{"formula": "Te4AsP3S2", "sg": "Cm, no. 8", "xc": "r2SCAN+D3(BJ)", "electron band mass [m0]": 0.20}
{"formula": "Bi4Ca4O8I3Br", "sg": "Cm, no. 8", "xc": "TASK", "electron band mass [m0]": 0.69}
{"formula": "Cd2BaK2Te4", "sg": "C2/m, no. 12", "xc": "r2SCAN", "electron band mass [m0]": 0.23}
{"formula": "Rb2TeSe2", "sg": "Cmc21, no. 36", "xc": "MS0", "remark": "doubtful", "electron band mass [m0]": 0.47}
{"formula": "hafnium disulphide", "sg": "R-3m, no. 166", "case": "2D form, 3 ML", "xc": "LDA", "electron band mass [m0]": 0.42}
{"formula": "Al4GaN5", "sg": "I-4, no. 82", "xc": "TASK", "remark": "doubtful", "electron band mass [m0]": 0.37}
{"formula": "strontium titanium oxide", "sg": "R3m, no. 160", "experimental value": "SrTiO3 (Pm-3m): electron mass 1.3 m_e (density-of-states, degenerate n-type, Schottky barrier tunnelling)", "xc": "HSE06", "electron band mass [m0]": 0.69}
{"formula": "BiBa4I5", "sg": "Immm, no. 71", "xc": "PBEsol", "electron band mass [m0]": 0.39}
{"formula": "Hg2MgTe3", "sg": "Cc, no. 9", "xc": "HISS", "electron band mass [m0]": 0.10}
{"formula": "Pb2Bi3LaSn2O12", "sg": "R3, no. 146", "xc": "r2SCAN", "electron band mass [m0]": 1.12}
{"formula": "Cd3Pb4TeS2Se4", "sg": "Cm, no. 8", "xc": "PBEsol", "electron band mass [m0]": 0.41}
{"formula": "Cu2HfSSe2", "sg": "C2/m", "xc": "PBEsol", "electron band mass [m0]": 0.98}
{"formula": "NaAuI3", "sg": "C2/m", "xc": "r2SCAN", "electron band mass [m0]": 0.38}
{"formula": "PtTeCl2", "sg": "P-1, no. 2", "case": "2D form, 4 ML", "xc": "r2SCAN+rVV10", "electron band mass [m0]": 0.80}
{"formula": "Hf5SSe9", "sg": "Cm", "xc": "GLLB-SC", "remark": "doubtful", "electron band mass [m0]": 0.54}
{"formula": "PdCaO3", "sg": "P6322, no. 182", "xc": "EV93", "remark": "doubtful", "electron band mass [m0]": 2.38}